When Tl4Al3Ge3O12Br (space group P-43n) (temperature: 300) is calculated with Boltzmann equation in r2SCAN, the r²SCAN-calculated mean κph at 300 K is 0.83 W/m-K, the worst-direction phonon thermal conductivity kph at 300 K (Boltzmann transport, r2SCAN) is 0.83 W/m-K, the κL,max/κL,min at 300 K (r2SCAN, BTE) is 1.00, the average phonon linewidth-to-frequency ratio at 300 K from the Boltzmann transport equation with r2SCAN is 5.4 % and the off-diagonal share of the lattice thermal conductivity at 300 K from r2SCAN Boltzmann transport is 52 %.
When rhodium(III) oxide (space group No. 60) (temperature: 300) is calculated with Boltzmann equation in r2SCAN, the r²SCAN-calculated mean κph at 300 K is 48.35 W/m-K, the worst-direction phonon thermal conductivity kph at 300 K (Boltzmann transport, r2SCAN) is 43.89 W/m-K, the κL,max/κL,min at 300 K (r2SCAN, BTE) is 1.18 and the off-diagonal share of the lattice thermal conductivity at 300 K from r2SCAN Boltzmann transport is 1 %.
We ran Boltzmann equation in r2SCAN on Cs2PoO3 (space group No. 14) (temperature: 300) and found that its r²SCAN-calculated mean κph at 300 K is 0.67 W/m-K, its worst-direction phonon thermal conductivity kph at 300 K (Boltzmann transport, r2SCAN) is 0.51 W/m-K, its κL,max/κL,min at 300 K (r2SCAN, BTE) is 1.51, its average phonon linewidth-to-frequency ratio at 300 K from the Boltzmann transport equation with r2SCAN is 5.8 % and its off-diagonal share of the lattice thermal conductivity at 300 K from r2SCAN Boltzmann transport is 30 %.
When KY2PS2 (space group No. 164) (temperature: 300) is calculated with Boltzmann equation in r2SCAN, the r²SCAN-calculated mean κph at 300 K is 5.8 W/m-K, the worst-direction phonon thermal conductivity kph at 300 K (Boltzmann transport, r2SCAN) is 2.91 W/m-K, the κL,max/κL,min at 300 K (r2SCAN, BTE) is 2.47, the average phonon linewidth-to-frequency ratio at 300 K from the Boltzmann transport equation with r2SCAN is 1.1 % and the off-diagonal share of the lattice thermal conductivity at 300 K from r2SCAN Boltzmann transport is 2 %.
When ullmannite-type IrSbS (temperature: 300) is calculated with Boltzmann equation in r2SCAN, the r²SCAN-calculated mean κph at 300 K is 22.7 W/m-K.
We ran Boltzmann equation in r2SCAN on zinc-blende aluminum nitride (temperature: 300) and found that its r²SCAN-calculated mean κph at 300 K is 313 W/m-K, its worst-direction phonon thermal conductivity kph at 300 K (Boltzmann transport, r2SCAN) is 313.13 W/m-K, its κL,max/κL,min at 300 K (r2SCAN, BTE) is 1.00, its average phonon linewidth-to-frequency ratio at 300 K from the Boltzmann transport equation with r2SCAN is 0.2 % and its off-diagonal share of the lattice thermal conductivity at 300 K from r2SCAN Boltzmann transport is 1 %. As measured, AlN (P63mc) has a thermal conductivity of 170 W/(m K) (packaging ceramic).
When Li2B2Se5 (space group No. 63) (temperature: 300) is calculated with Boltzmann equation in r2SCAN, the r²SCAN-calculated mean κph at 300 K is 1.26 W/m-K.
When K4MgCl6 (space group No. 167) (temperature: 300) is calculated with Boltzmann equation in r2SCAN, the r²SCAN-calculated mean κph at 300 K is 0.65 W/m-K, the worst-direction phonon thermal conductivity kph at 300 K (Boltzmann transport, r2SCAN) is 0.57 W/m-K, the κL,max/κL,min at 300 K (r2SCAN, BTE) is 1.38, the average phonon linewidth-to-frequency ratio at 300 K from the Boltzmann transport equation with r2SCAN is 6.3 % and the off-diagonal share of the lattice thermal conductivity at 300 K from r2SCAN Boltzmann transport is 38 %.
We ran Boltzmann equation in r2SCAN on tetragonal LaVO4 (space group I41/amd) (temperature: 300) and found that its r²SCAN-calculated mean κph at 300 K is 8.1 W/m-K, its worst-direction phonon thermal conductivity kph at 300 K (Boltzmann transport, r2SCAN) is 7.12 W/m-K, its κL,max/κL,min at 300 K (r2SCAN, BTE) is 1.41, its average phonon linewidth-to-frequency ratio at 300 K from the Boltzmann transport equation with r2SCAN is 2.0 % and its off-diagonal share of the lattice thermal conductivity at 300 K from r2SCAN Boltzmann transport is 4 %.
We ran Boltzmann equation in r2SCAN on hafnium titanate (space group No. 13) (temperature: 300) and found that its r²SCAN-calculated mean κph at 300 K is 4.75 W/m-K, its worst-direction phonon thermal conductivity kph at 300 K (Boltzmann transport, r2SCAN) is 2.94 W/m-K, its κL,max/κL,min at 300 K (r2SCAN, BTE) is 2.04, its average frequency-normalised phonon broadening at 300 K at the r2SCAN level is 2.6 % and its off-diagonal share of the lattice thermal conductivity at 300 K from r2SCAN Boltzmann transport is 11 %.
When Li4MgWN4 (space group No. 59) (temperature: 300) is calculated with Boltzmann equation in r2SCAN, the r²SCAN-calculated mean κph at 300 K is 10.5 W/m-K, the worst-direction phonon thermal conductivity kph at 300 K (Boltzmann transport, r2SCAN) is 7.91 W/m-K, the κL,max/κL,min at 300 K (r2SCAN, BTE) is 1.54, the average phonon linewidth-to-frequency ratio at 300 K from the Boltzmann transport equation with r2SCAN is 1.4 % and the off-diagonal share of the lattice thermal conductivity at 300 K from r2SCAN Boltzmann transport is 4 %.
We ran Boltzmann equation in r2SCAN on K2HfAs6O12 (space group P21/c) (temperature: 300) and found that its r²SCAN-calculated mean κph at 300 K is 0.41 W/m-K, its worst-direction phonon thermal conductivity kph at 300 K (Boltzmann transport, r2SCAN) is 0.34 W/m-K, its κL,max/κL,min at 300 K (r2SCAN, BTE) is 1.58, its average phonon linewidth-to-frequency ratio at 300 K from the Boltzmann transport equation with r2SCAN is 5.7 % and its off-diagonal share of the lattice thermal conductivity at 300 K from r2SCAN Boltzmann transport is 44 %.